HSE06 + spin-orbit coupling predicts that free carriers (electrons) in Pb₂(C₂O₄)Cl₂ (C2/m) has a Seebeck coefficient (1e+18 cm⁻³ doping, 300 K) of -646 uV/K, a Seebeck coefficient (1e+19 cm⁻³ doping, 300 K) of -449 uV/K, a Seebeck coefficient (1e+20 cm⁻³ doping, 300 K) of -258 uV/K and a Seebeck coefficient (1e+21 cm⁻³ doping, 300 K) of -99 uV/K.

HSE06 + spin-orbit coupling gives holes in the valence band of K₅Te₃ (I4/m) (remark: The holes are so heavy that they may hop rather than move in bands, which the calculation assumes) a Seebeck coefficient (1e+18 cm⁻³ doping, 300 K) of 707 uV/K, a Seebeck coefficient (1e+19 cm⁻³ doping, 300 K) of 509 uV/K, a Seebeck coefficient (1e+20 cm⁻³ doping, 300 K) of 310 uV/K and a Seebeck coefficient (1e+21 cm⁻³ doping, 300 K) of 111 uV/K.

r2SCAN + spin-orbit coupling predicts that free carriers (electrons) in CsCa(N₃)₃·H₂O (P1̄) has a Seebeck coefficient (1e+18 cm⁻³ doping, 300 K) of -646 uV/K, a Seebeck coefficient (1e+19 cm⁻³ doping, 300 K) of -447 uV/K, a Seebeck coefficient (1e+20 cm⁻³ doping, 300 K) of -249 uV/K and a Seebeck coefficient (1e+21 cm⁻³ doping, 300 K) of -57 uV/K.

HSE06 + spin-orbit coupling predicts that holes in the valence band of Cs₂AgTaS₄ (Fddd) has a Seebeck coefficient (1e+18 cm⁻³ doping, 300 K) of 683 uV/K, a Seebeck coefficient (1e+19 cm⁻³ doping, 300 K) of 485 uV/K, a Seebeck coefficient (1e+20 cm⁻³ doping, 300 K) of 289 uV/K and a Seebeck coefficient (1e+21 cm⁻³ doping, 300 K) of 101 uV/K.

r2SCAN + spin-orbit coupling gives free carriers (electrons) in LiIrSn₄ (I4/mcm) (remark: The undoped crystal's own electrons and holes change the coefficient by 10 μV/K or more up to 10²¹ per cm³ at 300 K, up to 10²¹ at 600 K and up to 10²¹ at 900 K, and the second set's often at heavier doping and lower temperature too. Those values hang on the overlap, and on giving electrons and holes the same relaxation time. HSE06 gives these bands no gap) a Seebeck coefficient (1e+18 cm⁻³ doping, 300 K) of -21 uV/K, a Seebeck coefficient (1e+19 cm⁻³ doping, 300 K) of -21 uV/K, a Seebeck coefficient (1e+20 cm⁻³ doping, 300 K) of -26 uV/K and a Seebeck coefficient (1e+21 cm⁻³ doping, 300 K) of -26 uV/K.

HSE06 + spin-orbit coupling predicts that holes in the valence band of Ca₃SeS₂ (P3̄m1) has a Seebeck coefficient (1e+18 cm⁻³ doping, 300 K) of 447 uV/K, a Seebeck coefficient (1e+19 cm⁻³ doping, 300 K) of 257 uV/K, a Seebeck coefficient (1e+20 cm⁻³ doping, 300 K) of 113 uV/K and a Seebeck coefficient (1e+21 cm⁻³ doping, 300 K) of 38 uV/K.

r2SCAN + spin-orbit coupling predicts that holes in the valence band of wurtzite-stannite Cu₂ZnGeS₄ (Pmn2₁) (remark: The undoped crystal's own electrons and holes change the coefficient by 10 μV/K or more up to 10¹⁸ per cm³ at 900 K, and the second set's often at heavier doping and lower temperature too. Those values hang on the gap, and on giving electrons and holes the same relaxation time. r2SCAN usually makes a gap too narrow. HSE06 gives these bands a gap of 1.77 eV) has a Seebeck coefficient (1e+18 cm⁻³ doping, 300 K) of 504 uV/K, a Seebeck coefficient (1e+19 cm⁻³ doping, 300 K) of 309 uV/K, a Seebeck coefficient (1e+20 cm⁻³ doping, 300 K) of 139 uV/K and a Seebeck coefficient (1e+21 cm⁻³ doping, 300 K) of 60 uV/K.

HSE06 + spin-orbit coupling gives free carriers (electrons) in paralaurionite (Pb(OH)Cl) a Seebeck coefficient (1e+18 cm⁻³ doping, 300 K) of -473 uV/K, a Seebeck coefficient (1e+19 cm⁻³ doping, 300 K) of -278 uV/K, a Seebeck coefficient (1e+20 cm⁻³ doping, 300 K) of -108 uV/K and a Seebeck coefficient (1e+21 cm⁻³ doping, 300 K) of -18 uV/K.

HSE06 + spin-orbit coupling predicts that electrons in MgHgO2 (R-3m) has a Seebeck coefficient (1e+18 cm⁻³ doping, 300 K) of -570 uV/K, a Seebeck coefficient (1e+19 cm⁻³ doping, 300 K) of -372 uV/K, a Seebeck coefficient (1e+20 cm⁻³ doping, 300 K) of -181 uV/K and a Seebeck coefficient (1e+21 cm⁻³ doping, 300 K) of -45 uV/K.

r2SCAN + spin-orbit coupling predicts that free carriers (electrons) in ordered Cd₀.₅Zn₀.₅Te₀.₂₅Se₀.₇₅ (C2) has a Seebeck coefficient (1e+18 cm⁻³ doping, 300 K) of -214 uV/K and a Seebeck coefficient (1e+19 cm⁻³ doping, 300 K) of -72 uV/K.

r2SCAN + spin-orbit coupling gives holes in the valence band of BaSrAuN (Cmcm) (remark: The undoped crystal's own electrons and holes change the coefficient by 10 μV/K or more up to 10¹⁹ per cm³ at 300 K, up to 10²⁰ at 600 K and up to 10²¹ at 900 K, and the second set's often at heavier doping and lower temperature too. Those values, of which some even have their sign reversed, hang on the gap, and on giving electrons and holes the same relaxation time. r2SCAN usually makes a gap too narrow. HSE06 gives these bands a gap of 0.13 eV) a Seebeck coefficient (1e+18 cm⁻³ doping, 300 K) of 175 uV/K, a Seebeck coefficient (1e+19 cm⁻³ doping, 300 K) of 332 uV/K, a Seebeck coefficient (1e+20 cm⁻³ doping, 300 K) of 156 uV/K and a Seebeck coefficient (1e+21 cm⁻³ doping, 300 K) of 33 uV/K.

r2SCAN + spin-orbit coupling gives free carriers (electrons) in Rh₈Zn₅B₄ (Cmmm) (remark: The undoped crystal's own electrons and holes change the coefficient by 10 μV/K or more up to 10²¹ per cm³ at 300 K, up to 10²¹ at 600 K and up to 10²¹ at 900 K, and the second set's often at heavier doping and lower temperature too. Those values, of which some even have their sign reversed, hang on the overlap, and on giving electrons and holes the same relaxation time. r2SCAN can close a real gap) a Seebeck coefficient (1e+18 cm⁻³ doping, 300 K) of 3 uV/K, a Seebeck coefficient (1e+19 cm⁻³ doping, 300 K) of 3 uV/K, a Seebeck coefficient (1e+20 cm⁻³ doping, 300 K) of 4 uV/K and a Seebeck coefficient (1e+21 cm⁻³ doping, 300 K) of 5 uV/K.

r2SCAN + spin-orbit coupling gives holes in the valence band of Ba₃Bi₂Te₂S₄ (R3̄m) (remark: The undoped crystal's own electrons and holes change the coefficient by 10 μV/K or more up to 10¹⁸ per cm³ at 300 K, up to 10¹⁹ at 600 K and up to 10²⁰ at 900 K, and the second set's often at heavier doping and lower temperature too. Those values, of which some even have their sign reversed, hang on the gap, and on giving electrons and holes the same relaxation time. r2SCAN usually makes a gap too narrow. HSE06 gives these bands a gap of 0.33 eV) a Seebeck coefficient (1e+18 cm⁻³ doping, 300 K) of 334 uV/K, a Seebeck coefficient (1e+19 cm⁻³ doping, 300 K) of 161 uV/K and a Seebeck coefficient (1e+20 cm⁻³ doping, 300 K) of 45 uV/K.

HSE06 + spin-orbit coupling predicts that free carriers (electrons) in Sr₃(BO₃)₂ (R3̄c) has a Seebeck coefficient (1e+18 cm⁻³ doping, 300 K) of -397 uV/K, a Seebeck coefficient (1e+19 cm⁻³ doping, 300 K) of -207 uV/K and a Seebeck coefficient (1e+20 cm⁻³ doping, 300 K) of -66 uV/K.

HSE06 + spin-orbit coupling gives free carriers (electrons) in Cu₂GeO₃ (Imm2) a Seebeck coefficient (1e+18 cm⁻³ doping, 300 K) of -383 uV/K, a Seebeck coefficient (1e+19 cm⁻³ doping, 300 K) of -194 uV/K and a Seebeck coefficient (1e+20 cm⁻³ doping, 300 K) of -59 uV/K.

r2SCAN + spin-orbit coupling predicts that free carriers (electrons) in BaZn(BO₃)F (P6̄) has a Seebeck coefficient (1e+18 cm⁻³ doping, 300 K) of -405 uV/K, a Seebeck coefficient (1e+19 cm⁻³ doping, 300 K) of -214 uV/K and a Seebeck coefficient (1e+20 cm⁻³ doping, 300 K) of -69 uV/K.

HSE06 + spin-orbit coupling predicts that holes in the valence band of Rb₅InPb₈ (R3̄m) has a Seebeck coefficient (1e+18 cm⁻³ doping, 300 K) of 581 uV/K, a Seebeck coefficient (1e+19 cm⁻³ doping, 300 K) of 384 uV/K, a Seebeck coefficient (1e+20 cm⁻³ doping, 300 K) of 197 uV/K and a Seebeck coefficient (1e+21 cm⁻³ doping, 300 K) of 35 uV/K.

r2SCAN + spin-orbit coupling predicts that holes in the valence band of ottemannite Sn₂S₃ (remark: The undoped crystal's own electrons and holes change the coefficient by 10 μV/K or more up to 10¹⁹ per cm³ at 900 K, and the second set's often at heavier doping and lower temperature too. Those values hang on the gap, and on giving electrons and holes the same relaxation time. r2SCAN usually makes a gap too narrow. HSE06 gives these bands a gap of 1.24 eV) has a Seebeck coefficient (1e+18 cm⁻³ doping, 300 K) of 541 uV/K, a Seebeck coefficient (1e+19 cm⁻³ doping, 300 K) of 345 uV/K, a Seebeck coefficient (1e+20 cm⁻³ doping, 300 K) of 165 uV/K and a Seebeck coefficient (1e+21 cm⁻³ doping, 300 K) of 31 uV/K.

r2SCAN + spin-orbit coupling predicts that holes in the valence band of Ge(SO₃)₂ (P2₁/c) (remark: The holes are so heavy that they may hop rather than move in bands, which the calculation assumes) has a Seebeck coefficient (1e+18 cm⁻³ doping, 300 K) of 812 uV/K, a Seebeck coefficient (1e+19 cm⁻³ doping, 300 K) of 613 uV/K, a Seebeck coefficient (1e+20 cm⁻³ doping, 300 K) of 415 uV/K and a Seebeck coefficient (1e+21 cm⁻³ doping, 300 K) of 218 uV/K.

r2SCAN + spin-orbit coupling predicts that free carriers (electrons) in GeP₂S₆ (R3) (remark: The undoped crystal's own electrons and holes change the coefficient by 10 μV/K or more up to 10¹⁸ per cm³ at 900 K, and the second set's often at heavier doping and lower temperature too. Those values hang on the gap, and on giving electrons and holes the same relaxation time. r2SCAN usually makes a gap too narrow. HSE06 gives these bands a gap of 1.79 eV) has a Seebeck coefficient (1e+18 cm⁻³ doping, 300 K) of -422 uV/K, a Seebeck coefficient (1e+19 cm⁻³ doping, 300 K) of -245 uV/K, a Seebeck coefficient (1e+20 cm⁻³ doping, 300 K) of -163 uV/K and a Seebeck coefficient (1e+21 cm⁻³ doping, 300 K) of -78 uV/K.

HSE06 + spin-orbit coupling gives holes in MgHgS2 (R3m) a Seebeck coefficient (1e+18 cm⁻³ doping, 300 K) of 586 uV/K, a Seebeck coefficient (1e+19 cm⁻³ doping, 300 K) of 389 uV/K, a Seebeck coefficient (1e+20 cm⁻³ doping, 300 K) of 198 uV/K and a Seebeck coefficient (1e+21 cm⁻³ doping, 300 K) of 53 uV/K.

HSE06 + spin-orbit coupling gives holes in the valence band of BaSbO₂Cl (Cmcm) a Seebeck coefficient (1e+18 cm⁻³ doping, 300 K) of 679 uV/K, a Seebeck coefficient (1e+19 cm⁻³ doping, 300 K) of 480 uV/K, a Seebeck coefficient (1e+20 cm⁻³ doping, 300 K) of 282 uV/K and a Seebeck coefficient (1e+21 cm⁻³ doping, 300 K) of 90 uV/K.

HSE06 + spin-orbit coupling predicts that free carriers (electrons) in Na₃BiO₃ (I4̄3m) (remark: The electrons are so heavy that they may hop rather than move in bands, which the calculation assumes) has a Seebeck coefficient (1e+18 cm⁻³ doping, 300 K) of -723 uV/K, a Seebeck coefficient (1e+19 cm⁻³ doping, 300 K) of -524 uV/K, a Seebeck coefficient (1e+20 cm⁻³ doping, 300 K) of -326 uV/K and a Seebeck coefficient (1e+21 cm⁻³ doping, 300 K) of -120 uV/K.

HSE06 + spin-orbit coupling predicts that free carriers (electrons) in ScOF (P2₁/c) (remark: The electrons are so heavy that they may hop rather than move in bands, which the calculation assumes) has a Seebeck coefficient (1e+18 cm⁻³ doping, 300 K) of -767 uV/K, a Seebeck coefficient (1e+19 cm⁻³ doping, 300 K) of -568 uV/K, a Seebeck coefficient (1e+20 cm⁻³ doping, 300 K) of -370 uV/K and a Seebeck coefficient (1e+21 cm⁻³ doping, 300 K) of -177 uV/K.